DFT results

| crystal | space group | system | functional | remark | result |
|---|---|---|---|---|---|
| Si(100)-(2×1):H (one H per dimer atom) | - | reaction Si-H* + AlMe2Cl → Si-AlMeCl* + CH4 (ligand exchange on a hydrogen-ended surface), simulation box cross-sectional area: 1.18 nm2 | HSE06-D3(BJ)//r2SCAN+rVV10 | its k-points omit Γ, so the gap may be too wide | calculated initial band gap Eg of the thin slab with its surface states 2.12 eV; highest occupied level of the slab relative to the vacuum level before the reaction -5.50 eV; position of the initial slab's lowest empty electronic state relative to E_vac -3.38 eV; calculated transition-state bandgap of the thin slab with surface states included 2.13 eV; calculated band gap of the thin slab after the reaction step (surface states included, any gas-phase product removed) 2.13 eV; vacuum-aligned highest occupied eigenvalue of the slab in the final state without any gas-phase product -5.46 eV |
| α-cristobalite SiO2(101) with 4.9 single silanols per nm² | - | band of the Si-O stretch of OH bonded to Si (mixed with the bend of OH bonded to Si; motion of the slab's own bonds; 5 modes per cell) at the reacting site before the step O-H* + Hf(OMe)4 → O-Hf(OMe)3* + MeOH, 1.6 nm² cell | PBEsol | - | avg. bond length (stretching bonds) 1.641 Å |
| the gas-phase dissociative electron attachment e⁻ + BHFCl → BHCl⁻ + F | - | - | r2SCAN-D4//ωB97X-D3(BJ) | not checked against measurements | thermochemical onset at 0 K 6.62 eV |
| amorphous Si3N4 with 4.3 NH2 and 4.3 NH per nm² | - | N atom (bonded to 2 C, and to Si of the surface) of intact adsorbed pyridine, coverage 0.86 per nm² | HSE06 ΔSCF on r2SCAN+rVV10 geometries | its lab check passed, but had no case like this; one small patch, and a learned potential made the glass; the surface is metastable, as it has a lower form; less sure, as electrons probably drifted into a level that the hole pulls down | N 1s binding energy (referenced to the vacuum level of the adsorbate-free surface, calibrated to one measured line) 404.23 eV; XPS chemical shift of N 1s from the substrate component 3.16 eV |
| monoclinic HfO2 | P21/c | Zr on Hf's site next to interstitial H, charge -1, atom: Hf with 1 H at 2.00 Å and 7 O at 2.05 to 2.30 Å, 2.0 Å from the defect | r2SCAN | - | ground-state Bader charge of Hf 2.58 e; defect-induced change in the Bader charge on hafnium -0.07 e |
| overall reaction Ni(CH2CHCH2)2(g) + 2 SiH2I2(g) = NiSi2(s) + 3 C2H2(g) + 4 H2(g) + 2 I2(g) | - | - | ωB97M-V with measured sublimation enthalpies and rev-vdW-DF2's formation energy of the solid | this method missed its lab check | change in enthalpy on reaction, ΔH, at 298 K 6.35 eV |
| Hf0.5Zr0.5O2 (polar orthorhombic, No. 29) doped with Gd and Nb on 12.5% and 12.5% of the cation sites respectively | - | unstressed, one Hf12Zr12Gd4Nb4O64 SQS, uniform polarization inversion, SA-type oxygen displacement across the cation planes, Pbcm structure on the path | r2SCAN+rVV10 | 4f levels left out | average volume per cation in the transition-state structure 33.40 Å^3; calculated bandgap energy (at the transition state) 3.5 eV |
| CoO(acac)* on Co(0001) | - | acac: acetylacetonate | rev-vdW-DF2 | - | adsorbate net charge from Bader charge analysis -0.85 e; ΔWF on adsorption, 0.85 nm² per adsorbate -1.30 eV; highest harmonic vibrational frequency of the adsorbate 3112 cm-1 |
| initially bare Cu(111), then modified (added Cl: 1.5 per nm²) | - | recoil ejection of Cl from the surface, kick along the outward normal to the Cl atom, which has 3 Cl-Cu bonds to the surface and is outermost, 0.66 nm² cell at 0 K, one trajectory after a recoil of 3.672 eV | r2SCAN molecular dynamics | - | normal component of the Cl kinetic energy after 13.45 fs 3.00 eV; normal component of the Cl kinetic energy after 25.25 fs 2.22 eV; normal component of the Cl kinetic energy after 42.32 fs 1.41 eV; normal component of the Cl kinetic energy after 64.02 fs 0.86 eV; normal component of the Cl kinetic energy after 85.92 fs 0.58 eV |
| hydroxylated (-111) surface of monoclinic ZrO2, with 4.5 bridging OH groups per nm² | - | reaction MoOF4 → MoOF3* + F*, 1.33 nm² of surface per supercell | optB88-vdW//r2SCAN+rVV10 | not checked against measurements | ΔEr for forming the adsorbed products from the non-interacting reactants -1.61 eV |
| the aqueous cleavage of the Si-Si bond of Si(OH)2F-SiH3 (a cluster model of silicon) by water | - | 3 further explicit waters, in pure water, associative path | LC-ωPBE-D3(BJ)/SMD//B3LYP-D4 | this method missed its lab check; the change with temperature is unreliable | log10 of the Eyring rate constant per bond (s⁻¹) in pure water at 80 °C -3.2; log10 of the Eyring rate constant per bond (s⁻¹) in pure water at 160 °C -1.8 |
| gas-phase dissociation TiEtCl⁺ → TiCl + C2H5⁺ | - | - | ωB97M-V//ωB97X-D3(BJ) | not checked against measurements | fragmentation energy at 0 K 3.73 eV |
| amorphous InGaZnO4 of low density (5.24 g/cm³) | - | Ga atom (bonded to 4 O at 1.81 to 1.88 Å), defect-free, quenched sample 4 | HSE06 on r2SCAN geometries | such values missed their lab check; a learned potential made the glass | ⁷¹Ga NMR quadrupolar coupling parameter C_Q 15.0 MHz |
| the gas-phase reaction Cu(acac)(PMe3) → Cu(acac) + PMe3 | - | acac: acetylacetonato | a collision-limit estimate on PBE0-D3(BJ) | not checked against measurements | log10 k∞ (s⁻¹), upper bound, 200 °C -2.0; log10 k∞ (s⁻¹), upper bound, 300 °C 1.4; log10 k∞ (s⁻¹), upper bound, 400 °C 3.9 |
| the gas-phase ion-pair formation e⁻ + PbCl3 → PbCl2⁺ + Cl⁻ + e⁻ | - | - | PBE0-D3(BJ)//ωB97X-D3(BJ) | not checked against measurements | thermochemical onset at 0 K 7.51 eV |
| the transition state of the gas-phase silylation Ru(C2H5)Cp(CO)2 + Si2H6 → Ru(SiH3)Cp(CO)2 + SiH3CH2CH3 | - | singlet path | ωB97X-D3(BJ) | - | r_Si–C (forming bond) 2.33 Å; Mayer bond order of the developing silicon–carbon bond 0.40 |